Calculated properties

Q: What does HSE06 give for an O atom (bonded to 3 Zr at 2.02 to 2.21 Å; 2.3 Å from the defect's centre; 0.7 Å into the amorphous ZrO2 from the interface) at an O vacancy (charge 0; 1.8 Å into the amorphous ZrO2 from the interface) in a stack of amorphous ZrO2/amorphous Al2O3 heterostructure (remark: one small model of the interface)?
A: The q_IAO(O) in the ground state is -0.76 e.